trigonal Ti₆AlAs₂ in #157, neutral Al on the As site (Al_{As}), vs. pure elements, 27 atoms/cell by LAK (remark: doubtful: it includes the strain energy of another functional's geometry) => formation enthalpy 2.16 eV
tetragonal Zr₃GeO₈ in #121, neutral Ge on the Zr site (Ge_{Zr}) (4-fold site), vs. pure elements, 24 atoms/cell by r²SCAN => formation enthalpy 6.24 eV
GaAl3P2As2 in R3m, neutral F interstitial, 32-atom cell, from the pure elements by r²SCAN => formation enthalpy -1.91 eV
monoclinic Tl₂PbZrS₄ in #15, neutral Tl on the Zr site (Tl_{Zr}), vs. pure elements, 32 atoms/cell by MACE-MPA-0 (machine-learned potential) => formation enthalpy 4.73 eV
rhombohedral Mg₂Pt₃Ga₂ in #166, neutral Pt on the Mg site (Pt_{Mg}), vs. pure elements, 28 atoms/cell by PBEsol => formation enthalpy 1.28 eV
orthorhombic ZrTi₂GeO₈ in #21, neutral vacancy on the O sublattice (V_{O}) (next to 2 Ti and 1 Zr), vs. pure elements, 72 atoms/cell by r2SCAN+D3(BJ) => formation enthalpy 5.88 eV
orthorhombic W₃RhB₃ in #63, neutral vacancy on the W sublattice (V_{W}) (15-fold site), vs. pure elements, 42 atoms/cell by r2SCAN+SOC (remark: doubtful: it includes the strain energy of another functional's geometry) => formation enthalpy 2.51 eV
Sc5Te8 in C2/m, neutral Te vacancy (site 2 of 3), 26-atom cell, Sc-rich by PET-MAD-S 1.6 (machine-learned potential) => formation enthalpy -1.11 eV